Calculated properties

Within DFT-HSE06, C2Ge5Si (Pm) (remark: doubtful: it includes the strain energy of another functional's geometry) is found to have an energy of mixing from CSi3 and CGe3 in the Pmmn structure of 2.275 meV/atom. The (100) surface of La2Ni4P3 (I-4m2) (3.9 Å film) was studied in DFT-r2SCAN, where its work function equals 3.78 eV. Within DFT-HSE06, a nanosheet of GaInSeTe (remark: doubtful) is found to have an electron affinity of 4.54 eV. The neutral point defect V_Ga in GaIn3La3 (P-1) (28-atom supercell) was studied in DFT-HSE06, where its density of states within about 0.4 eV of the Fermi level equals 0.711 states/eV per atom. Within DFT-r2SCAN, LiVSe2 (R3m) is found to have a formation energy of -1.04 eV/atom. As4AuLa2Pd3 (P-4m2) was studied in DFT-r2SCAN, where its lattice constant a equals 4.513 Å and its lattice constant c equals 9.905 Å. Within DFT-HSE06, the point defect Mo_Ge (site 2 of 3) in triclinic CaGe2O5 (sublattice concentration 1/12) is found to have a computed widest gap near the Fermi level of 2.380 eV, a computed gap between filled and empty levels of 2.380 eV, a net spin moment of the cell of 2 μB and a largest spin moment on one atom of 1.204 μB. Within PBEsol0, S substituting for Se in ScAgSe2 (P-421m) (1 in 16) is found to have a computed widest gap near the Fermi level of 2.016 eV and a computed gap between filled and empty levels of 2.016 eV.